Calculated properties

r²SCAN+U+rVV10 gives Cl7NbV2 (C2/m) a density of 3.24 g cm⁻³.